According to r2SCAN+rVV10, Cs2HgGeSe4 (space group C2/c) has a theoretical energy gap of 1.25 eV. According to r2SCAN+U, a (10-14)-oriented FeAlO3 surface (space group R3c, #161) (remark: may be polar) has a surface energy σ of 1.78 J/m².